First-principles data

HSE predicts that CsPdF3 (Pm-3m) has an E_form of -2.0 eV per atom.
GGA-PBE gives Cs2SO4 (C2/m) an E_form of -1.8 eV per atom. When Cs2SO4 (orthorhombic H1_6, Pnma) is measured, the formation enthalpy is -1419 kJ/mol (298 K).